Calculated properties

Formula, Symmetry, Theory, Bulk modulus [GPa]
magnesium zinc oxide (MgZn3O4), #63, r²SCAN, 132
TiB3O6, Pnma, r²SCAN, 43
Ta-Ru compound Ta3Ru, #129, r²SCAN, 241
yttrium zirconium nitride (Y17Zr20N40), #166, r²SCAN, 174
RbSc7Ta2B16O2, P2/m, r²SCAN+rVV10, 201
TlRh3O6, Cmcm, r²SCAN, 60
Sc3SbTe, #62, GGA-PBEsol, 76
vanadium fluoride (VF4), #14, r²SCAN+U+rVV10, 29
hafnium gallium antimonide (Hf5GaSb3), #193, r²SCAN, 128
ThP2O7, #63, r²SCAN, 31
CsNbB2O6, #31, r²SCAN, 57
Co-Cu-Be-Al compound CoCu2Be8Al, #160, r²SCAN, 151
lanthanum scandium thorium oxide (La7Sc8ThO24), #2, r²SCAN, 167
CsTh6Al7Sn2Si9, #187, r²SCAN, 74
MgBe10C4N2, #166, r²SCAN, 201
EuSbO4, #14, r²SCAN, 153